DFT results

formula & symmetry & case & theory & remark & result \\
\hline
amorphous HfO$_2$ with 6.7 F atoms/nm² & - & O atom (in C2H3O2; bonded to C, and to Hf of the surface; one of 2 alike) of reacted acetic acid (split into C2H3O2 (on Hf) and H (on O)), coverage 0.84 × 10¹⁴ cm⁻² & r²SCAN ΔSCF on r²SCAN+rVV10 geometries & its lab check passed, but had no case like this; one small patch, and a learned potential made the glass; the surface is metastable, as it has a lower form; other products may be lower & O 1s core-level binding energy (CLBE, from the surface's pre-adsorption vacuum level, aligned to one measured peak) 537.87 eV; O 1s CLS relative to the substrate component 2.24 eV; O 1s initial-state shift vs. the substrate line 1.09 eV; final-state term of ΔE$_B$(O 1s) relative to the substrate peak 1.15 eV \\
PF$_3$* ⟶ PF$_2$* + F* at the Si-terminated (011) facet of PtSi (lattice constants b < a < c) & - & - & harmonic transition-state theory on rev-vdW-DF2 & this method missed its lab check on barriers & log10 of the forward rate constant in s⁻¹ at 200 °C 6.5; log10 of the forward rate constant in s⁻¹ at 300 °C 7.8; log10 of the forward rate constant in s⁻¹ at 400 °C 8.7; log10(k$_{rev}$/s⁻¹) at 300 °C, per site at unit coverages -4.1; log10 γ at 300 °C, γ = reaction probability per gas-surface collision -5.6 \\
GaN & - & W$_\text{i}$ center, N↑ − N↓ equivalent to 2 μB at q = +2 and 1 μB at q = +1, higher-lying local minimum at q = +1 & DFT (r2SCAN) & such values missed their lab check & Franck–Condon shift d$_{FC}$ in charge state +2, from the geometry of charge state +1 0.54 eV; electron–phonon coupling strength (Huang–Rhys factor) in charge state +2, from the geometry of charge state +1 17; accepting-mode phonon energy ħΩ for charge state +2, along the +2/+1 configuration coordinate 25 meV; accepting-mode phonon energy ħΩ for charge state +1, along the +2/+1 configuration coordinate 24 meV; photoluminescence linewidth at 0 K for recombination of a valence-band hole with the defect in charge state +1 0.36 eV \\
N_O in a-InGaZnO$_4$ & - & host O site (original neighbors: Ga 1.81 Å, Zn 2.00 Å, In 2.10 Å), Fermi level: CBM, references: 1/2 N$_2$, 1/2 O$_2$ & DD-PBE0 & a learned potential made the glass; not checked against measurements, and a related check on crystals missed; a single hole may be bound too weakly; one site in one model & formation energy of the defect in the 0 charge state 4.85 eV \\
zinc blende GaN with Dy on 33.3% of the cation sites & - & stress-free, one quasi-random Ga32Dy16N48 cell & r²SCAN+rVV10 & not checked against measurements & cell length a 4.737 angstrom \\
lone rhodium adatom at an A step on Rh(111) whose edge has tungsten in every second site & - & - & DFT (PBEsol) & the added element's arrangement is assumed & energy at the lower step edge relative to the terrace -1.659 eV \\
metal-insulator-metal structure with Ru(0001) electrodes and an amorphous HfO$_2$ dielectric & - & Ru atom (bonded to 9 Ru at 2.59 to 2.73 Å and 2 Hf at 3.15 to 3.27 Å; 2.2 Å from the defect's centre; in the electrode's outer plane) at an O vacancy (2.2 Å into the amorphous HfO2 from the electrode's outer plane) in a stack & LAK ΔSCF on r²SCAN geometries & atoms' shifts narrowly missed their lab check; one small model of the interface; the stack has a lower, rebuilt form; includes a wider rearrangement of the stack & Ru 3d binding energy shift with respect to the same atom without the defect -0.33 eV \\
β-Si3N4 & P63/m & Zr on Si's site, charge -1, spin 1/2, about Cs symmetry, nucleus: Si with 4 N at 1.67 to 1.74 Å, 3.25 Å from the atom with the most spin & hybrid DFT (HSE06) & - & spin density integrated over the atom's Voronoi cell 0.005 electrons; atomic s spin population ρ$_s$ (PAW sphere) 0.002 electrons; N$_p$↑ − N$_p$↓ in the atom's PAW sphere 0.003 electrons \\
gas-phase reaction MoOCl4 + Si(NH2)(OSiH3)3 → MoO(NHSi(OSiH3)3)Cl3 + HCl & - & second reactant: a molecular model of an amino group on oxide; surface modeled: silicon oxynitride & ωB97X-D3(BJ) & the new group bends back onto the metal, which a surface may not allow & ΔS of reaction at 1 bar and 298 K -75.5 J/(mol K); reaction zero-point energy change ΔE$_{ZPE}$ -7.0 kJ/mol \\
amorphous oxide with a metal composition of In:Ga:Zn = 2:1:1 & - & O atom (bonded to 2 In and 1 Ga; 3.22 Å from the defect) at an O vacancy (charge +2; the missing O was bonded to 1 In and 2 Ga; nearest metals In at 2.0 Å, Ga at 2.6 Å, Ga at 2.7 Å, Zn at 3.1 Å and Zn at 3.3 Å) & DFT (r2SCAN) & such values missed their lab check; a learned potential made the glass & ¹⁷O NMR quadrupolar coupling parameter C_Q 6.07 MHz; η$_Q$ 0.12 \\
bilayer 1T-PtSe$_2$ with antiparallel AbC–CbA stacking order & - & -4% equibiaxial strain, bottom-up stacking notation, uppercase anions & rev-vdW-DF2 & not checked against measurements; sensitive to the choice of valence shells & relative energy ΔE (reference: AbC AcB stacking) 91.96 meV per unit cell; van der Waals gap (distance between facing atomic planes) 3.762 angstrom \\
otherwise H-covered Si(110) & - & band of the antisymmetric Si-H stretch of SiH3 bonded to Ge (2 modes per cell) at the reacting site after the step Si2H6(g) → SiH3* + SiH3* (at two bonded surface atoms (bare Ge and bare Ge)), 1.3 nm² cell & rev-vdW-DF2 & not checked against measurements; the product may have lower forms & I$_{IR}$ per cell (E ⊥ surface) 0.4 km/mol \\